Simulation summary

Within HSE06 + transition-state theory with r2SCAN prefactors, O_i defect in amorphous In-Ga-Zn oxide, cation ratio In:Ga:Zn = 3:2:1 (site-averaged value) (remark: a learned potential made the glass; not checked against measurements; it may sooner change its charge at most sites; a lower hop is often missed) is found to have a log10 of the per-second rate at which the O–O bond moves to another pair of O by its lowest-barrier path, charge state 0, at 100 °C of -6.2, a log10 of the per-second rate at which the O–O bond moves to another pair of O by its lowest-barrier path, charge state 0, at 250 °C of -0.6 and a log10 of the per-second rate at which the O–O bond moves to another pair of O by its lowest-barrier path, charge state 0, at 400 °C of 2.4.

Within HSE06 + transition-state theory with r2SCAN prefactors, Cl_O in amorphous In-Ga-Zn-O (In:Ga:Zn = 2:3:1) (site-averaged value) (remark: a learned potential made the glass; not checked against measurements; a lower hop is often missed; one hop doesn't show how mobile it is) is found to have a log10 of the lowest-barrier Cl jump rate, s⁻¹, charge state +1, T = 100 °C of -3.7, a log10 of the lowest-barrier Cl jump rate, s⁻¹, charge state +1, T = 250 °C of 1.2 and a log10 of the lowest-barrier Cl jump rate, s⁻¹, charge state +1, T = 400 °C of 3.9.